At the vdW-DF-cx level, L12 Pt3Sn (-1% uniaxial strain along [111]) shows a density of states within about 0.2 eV of the Fermi level of 0.309 states/eV per atom, a mean Fermi velocity of 2.999 10⁵ m/s, an energy relative to the unstrained cell of 1.047 meV/atom and a uniaxial stress, positive in tension of -2.028 GPa.

At the SCAN level, Ti3Co2Au3 (P-62m, no. 189) (at 8 GPa) shows a density of states within about 0.2 eV of the Fermi level of 0.674 states/eV per atom.

According to r2SCAN+SOC, Y4SnSbS2 (P2/m, no. 10) has a density of states within about 0.2 eV of the Fermi level of 0.292 states/eV per atom.

According to TM, Nb5MoCo4 (P4/mmm, no. 123) (-1.5% biaxial strain in the (001) plane, other dimensions held) has a density of states within about 0.2 eV of the Fermi level of 1.133 states/eV per atom.

At the hybrid DFT (HSE06) level, CmPt2 (Fd-3m, no. 227) shows a density of states within about 0.2 eV of the Fermi level of 0.312 states/eV per atom, a spin polarisation near the Fermi level of 27.43 % and a largest spin moment on one atom of 6.933 μB.

According to hybrid DFT (HSE06), Sc4PdNi3 (R-3m, no. 166) (-3% biaxial strain in the (0001) plane) has a density of states within about 0.2 eV of the Fermi level of 0.483 states/eV per atom.

At the hybrid DFT (HSE06) level, W3Nb3Pt2 (Pmm2, no. 25) shows a density of states within about 0.2 eV of the Fermi level of 0.721 states/eV per atom, a shear modulus (Hill average) of 107.4 GPa, a Young's modulus (Hill average) of 284.4 GPa, a Poisson's ratio (Hill average) of 0.323, a longitudinal speed of sound in a polycrystal of 5.145 km/s and a transverse speed of sound in a polycrystal of 2.629 km/s.

According to optB86b-vdW, Y3RuPb3Ge2 (P-62m, no. 189) (on the lattice of Y3RuGa3Ge2) (remark: doubtful) has a density of states within about 0.2 eV of the Fermi level of 0.445 states/eV per atom.

According to DFT (r2SCAN), Ti2ZnGa (P4/mmm, no. 123) (+1.2% biaxial strain in the (001) plane) has a density of states within about 0.2 eV of the Fermi level of 0.806 states/eV per atom, a mean Fermi velocity of 2.580 10⁵ m/s, an energy relative to the unstrained cell of 1.103 meV/atom and a mean in-plane stress, positive in tension of 1.278 GPa.

At the MS-B86bl level, Re5In (Cmmm, no. 65) shows a density of states within about 0.2 eV of the Fermi level of 0.985 states/eV per atom.

At the rev-vdW-DF2 level, Mg2ZnS2Te (P3m1, no. 156) (on the lattice of Mg2SnS2Te) shows a density of states within about 0.2 eV of the Fermi level of 0.081 states/eV per atom.

According to DFT (r2SCAN), PtP (R-3m, no. 166) has a density of states within about 0.2 eV of the Fermi level of 0.488 states/eV per atom and a mean Fermi velocity of 6.639 10⁵ m/s.

According to OFR2, NbB2 (R-3m) (on the lattice of MoB2) has a density of states within about 0.2 eV of the Fermi level of 0.124 states/eV per atom.

According to DFT (PBEsol), PtPd2Cu6 (C2/m, no. 12) has a density of states within about 0.2 eV of the Fermi level of 0.333 states/eV per atom.

At the PBEsol+SOC level, PrNi5 (P6/mmm, no. 191) (+1.6% biaxial strain in the (0001) plane) (remark: doubtful: the cells may differ in a second way, such as a distortion that only some of them made, so their differences needn't come from the stated change) shows a density of states within about 0.2 eV of the Fermi level of 2.131 states/eV per atom.

According to DFT (PBEsol), TaRu (P4/mmm) (-1.5% uniaxial strain along [001]) has a density of states within about 0.2 eV of the Fermi level of 0.995 states/eV per atom, a mean Fermi velocity of 4.816 10⁵ m/s, an energy relative to the unstrained cell of 1.961 meV/atom and a uniaxial stress, positive in tension of -2.702 GPa.

At the DFT (r2SCAN) level, sudovikovite (PtSe2) shows a density of states within about 0.2 eV of the Fermi level of 0.161 states/eV per atom and a mean Fermi velocity of 3.409 10⁵ m/s.

At the DFT (PBEsol) level, Ru2Co2Ni5 (C2/m) shows a density of states within about 0.2 eV of the Fermi level of 1.406 states/eV per atom, a spin polarisation near the Fermi level of -9.74 % and a largest spin moment on one atom of 1.208 μB.

According to WC, Mn2CoMg (F-43m) (remark: not the ground state) has a density of states within about 0.2 eV of the Fermi level of 0.738 states/eV per atom, a mean Fermi velocity of 1.544 10⁵ m/s, a spin polarisation near the Fermi level of 20.43 % and a largest spin moment on one atom of 3.214 μB.

At the DFT (r2SCAN) level, NaCl-type HgSe (started as rocksalt) shows a density of states within about 0.2 eV of the Fermi level of 0.506 states/eV per atom and a mean Fermi velocity of 6.010 10⁵ m/s.

According to DFT (PBEsol), FePt4Ni4 (I4/mmm) (-2.4% uniaxial strain along [100]) has a density of states within about 0.2 eV of the Fermi level of 0.958 states/eV per atom, a spin polarisation near the Fermi level of -22.78 %, a largest spin moment on one atom of 2.934 μB, an energy relative to the unstrained cell of 7.428 meV/atom and a uniaxial stress, positive in tension of -7.974 GPa.

At the r2SCAN+D3(BJ) level, ordered Zr0.5Ti0.5Te2 (P2/m, no. 10) (-1% uniaxial strain along [001]) (remark: doubtful) shows a density of states within about 0.2 eV of the Fermi level of 0.300 states/eV per atom.

At the SG4 level, Nb3Ru (Pm-3n, no. 223) (-0.5% uniaxial strain along [111]) shows a density of states within about 0.2 eV of the Fermi level of 0.716 states/eV per atom.

According to WC, Ag8Ga (I4/mmm, no. 139) (on the lattice of Ag8Pb) (remark: doubtful) has a density of states within about 0.2 eV of the Fermi level of 0.339 states/eV per atom.